{"formula": "Ta2VMo2", "sg": "R-3m", "xc": "HISS", "bulk modulus [GPa]": 238}
{"formula": "Co4Ni4AsP3", "sg": "I4mm", "case": "at 2.5 GPa", "xc": "r2SCAN", "remark": "without LO-TO splitting", "top zone-centre optical mode [1/cm]": 480}
{"formula": "Ca5MgS6", "sg": "No. 12", "xc": "PBEsol", "remark": "without LO-TO splitting", "top zone-centre optical mode [1/cm]": 287}
{"formula": "Ta2PdRh3Al2", "sg": "No. 107", "xc": "r2SCAN", "density [g/cm³]": 11.87, "average nearest-neighbor distance [Å]": 2.621, "lattice parameter along the a axis [Å]": 4.057, "cell length c [Å]": 14.13, "mean separation ⟨d⟩ between rhodium and its 13 closest neighbors [Å]": 2.779, "mean separation ⟨d⟩ between palladium and its 13 closest neighbors [Å]": 2.798}